compound & symmetry & method & EFG asymmetry parameter η at the Se site \\
\hline
LiCuPu2O2Se2 & P-4m2 & r²SCAN & 0.90 \\